compound & space group & method & relative contribution of phonon coherences to the lattice thermal conductivity at 600 K (BTE, r2SCAN+U) [%] & mean phonon Γ/ω at 600 K (r2SCAN+U BTE) [%] \\
\hline
Ca2CrNbO6 & P21/c, #14 & Boltzmann equation in r2SCAN+U & 22.34 & 3.99 \\
Nd3FeO6 & Cmc21, #36 & Boltzmann equation in r2SCAN+U & 22.22 & 4.78 \\